First-principles data

formula; symmetry; system; theory; remark; result
Cu7Al3; C2/m; (110) surface, 14.3 Å film; r2SCAN; -; density of states within about 0.2 eV of the Fermi level 0.280 states/eV per atom
IrRhZnSi; F-43m; (110) surface, 6.3 Å film; LDA; doubtful; density of states within about 0.2 eV of the Fermi level 0.484 states/eV per atom
PtNiF2; R-3m; (11-20) surface, 4.2 Å film; r2SCAN+rVV10; -; "density of states within about 0.2 eV of the Fermi level 0.405 states/eV per atom; largest spin moment on one atom 1.733 μB"
monoclinic Sc3SbSe2; C2/c; (0 1 0) surface, 5.9 Å film; PBEsol; -; density of states within about 0.2 eV of the Fermi level 0.476 states/eV per atom
monoclinic Pd7Au5; C2/m; (1 0 0) surface, 12.8 Å film; GAM; -; density of states within about 0.2 eV of the Fermi level 1.163 states/eV per atom
rhombohedral In2AuCoSb2; R-3m; (11-20) surface, 6.7 Å film; r2SCAN; -; density of states within about 0.2 eV of the Fermi level 0.545 states/eV per atom
YPdGa; Pnma; (001) surface, 15.0 Å film; SOGGA; -; density of states within about 0.2 eV of the Fermi level 0.616 states/eV per atom
orthorhombic Ag5Al; Cmmm; (0 1 0) surface, 12.1 Å film; r2SCAN+D4; doubtful; density of states within about 0.2 eV of the Fermi level 0.274 states/eV per atom
orthorhombic Pt2Cu; Cmcm; (0 0 1) surface, 9.7 Å film; PBEsol; -; density of states within about 0.2 eV of the Fermi level 1.071 states/eV per atom
cubic TaSn; P213; (0 0 1) surface, 5.4 Å film; PBEsol; -; density of states within about 0.2 eV of the Fermi level 0.686 states/eV per atom
orthorhombic TiNbMoCo; Imm2; -; LDA; -; "density of states within about 0.2 eV of the Fermi level 1.159 states/eV per atom; mean Fermi velocity 2.824 10⁵ m/s"
RhPt2; I41/amd; (001) surface, 11.6 Å film; PBEsol; -; density of states within about 0.2 eV of the Fermi level 1.927 states/eV per atom
L12 PtNi3; Pm-3m; (111) surface, 4.2 Å film; PBEsol+SOC; -; "density of states within about 0.2 eV of the Fermi level 1.824 states/eV per atom; largest spin moment on one atom 0.708 μB; largest orbital moment on one atom, in size 0.113 μB"
rhombohedral Co3Cu2; R-3m; (10-11) surface, 6.4 Å film; r2SCAN; -; "density of states within about 0.2 eV of the Fermi level 0.637 states/eV per atom; spin polarisation near the Fermi level -54.06 %; largest spin moment on one atom 2.044 μB"
Sc3O; P6322; (11-20) surface, 11.1 Å film; PBEsol; -; density of states within about 0.2 eV of the Fermi level 1.291 states/eV per atom
tetragonal Ni2AuIn; I-4m2; (1 0 0) surface, 7.6 Å film; r2SCAN; -; density of states within about 0.2 eV of the Fermi level 0.812 states/eV per atom
rhombohedral Ir2CoPt; R3m; (11-20) surface, 4.0 Å film; HISS; -; "density of states within about 0.2 eV of the Fermi level 0.322 states/eV per atom; spin polarisation near the Fermi level 5.39 %; largest spin moment on one atom 2.507 μB"
hexagonal MgCuSb; P63mc; (10-10) surface, 15.0 Å film; r2SCAN; -; density of states within about 0.2 eV of the Fermi level 0.151 states/eV per atom
orthorhombic Y4AlSe2; Cmcm; (0 1 0) surface, 13.2 Å film; HSE06; -; density of states within about 0.2 eV of the Fermi level 0.657 states/eV per atom
rhombohedral Sn2Te2Se; R-3m; atomically thin sheet, 1 layer; LDA; doubtful: the k-mesh, or the interpolation on it, may be too coarse; density of states within about 0.2 eV of the Fermi level 0.452 states/eV per atom
PdNi; -; (11-20) film, about 8 Å thick, with Fe for the outermost Pd; HSE03; -; "density of states within about 0.2 eV of the Fermi level 0.356 states/eV per atom; spin polarisation near the Fermi level -17.61 %; largest spin moment on one atom 3.554 μB"
tetragonal ordered Ba0.8Sr0.2Au; P4/mmm; -; PBEsol; -; "density of states within about 0.2 eV of the Fermi level 0.728 states/eV per atom; shear modulus (Hill average) 16.98 GPa; Young's modulus (Hill average) 44.68 GPa; elastic constant C11 64.43 GPa; elastic constant C12 27.53 GPa; elastic constant C13 30.05 GPa"
hexagonal Y3RhIn2Al3; P-62m; (10-10) surface, 12.3 Å film; optB88-vdW; -; density of states within about 0.2 eV of the Fermi level 0.794 states/eV per atom
tetragonal FeCu8; I4/mmm; -; EV93; not the ground state; "density of states within about 0.2 eV of the Fermi level 0.635 states/eV per atom; spin polarisation near the Fermi level -53.28 %; largest spin moment on one atom 2.798 μB"
orthorhombic La5NiTe2; Pbam; (1 0 0) surface, 4.0 Å film; HSE06; -; density of states within about 0.2 eV of the Fermi level 1.173 states/eV per atom
Ba2PdGa2; -; (001) film, about 11 Å thick (on the ordered crystal's own axes), with Al for the outermost Ga; MVS; -; density of states within about 0.2 eV of the Fermi level 0.765 states/eV per atom
hexagonal MoNi3; P63/mmc; (10-10) surface, 4.3 Å film; BEEF-vdW; -; density of states within about 0.2 eV of the Fermi level 0.782 states/eV per atom
orthorhombic YGe3; Cmcm; (1 0 0) surface, 4.0 Å film; HSE06; doubtful; density of states within about 0.2 eV of the Fermi level 0.374 states/eV per atom
ScHf3Pt2; -; (110) film, about 8 Å thick (on the ordered crystal's own axes), with Li for the outermost Sc; PBEsol; -; density of states within about 0.2 eV of the Fermi level 0.904 states/eV per atom
orthorhombic Mg8Au3Bi2; Cmmm; (0 1 0) surface, 14.6 Å film; WC; -; density of states within about 0.2 eV of the Fermi level 0.357 states/eV per atom
L21-TiNi2Al; -; (1 1 0) surface, 4.1 Å film; WC; -; density of states within about 0.2 eV of the Fermi level 1.135 states/eV per atom
orthorhombic V3Mo; Immm; (1 0 0) surface, 9.0 Å film; r2SCAN; -; density of states within about 0.2 eV of the Fermi level 1.379 states/eV per atom